| Crystal | Case | Functional | ⁶⁷Zn quadrupolar coupling constant C_Q [MHz] | η_EFG | Voronoi atomic spin population ρ [electrons] | s-orbital spin population in the atom's PAW sphere [electrons] | Atomic d spin population ρ_d (PAW sphere) [electrons] |
|---|---|---|---|---|---|---|---|
| zinc monoxide | substitutional Ru impurity at the Zn site, charge 0, spin 2, about Cs symmetry, nucleus: Zn with 4 O at 1.96 to 1.97 Å, 3.15 Å from the atom with the most spin, mean of 2 alike | HSE06 | -4.37 | 0.65 | 0.011 | -0.001 | 0.005 |